LiTl3V2Cl9 [C2/m] | r²SCAN+U shifted to the HSE06 gap | refractive index n at 38° from [100] (λ = 589 nm): 1.81 | real part of the refractive index for E ∥ b at 589 nm: 2.09 | refractive index (589 nm, 38° from c): 2.10
V3Mn4Ga [Pmmm] | DFT-r2SCAN | shortest V–Mn distance: 2.56 Å | shortest Mn–Ga distance: 2.60 Å
RuSnSb6 [C2/m, #12] | r²SCAN+rVV10 | ħω_p: 1.75 eV | rms band velocity at the Fermi level: 3.51 ×10⁵ m/s | λ × ρ0: 64.0 ×10⁻¹⁶ Ω m² | ωp,min: 1.12 eV | largest principal value of ωp: 2.30 eV | figure of merit ρλ along the optimal transport axis: 40.2 ×10⁻¹⁶ Ω m²
ScRhGa5 [P4/mmm, #123] | DFT-r2SCAN | shear modulus: 48.7 GPa | Young's modulus: 126 GPa | Poisson's ratio: 0.30 | density: 7.01 g cm⁻³ | modulus of hydrostatic compression: 103 GPa | AU: 0.44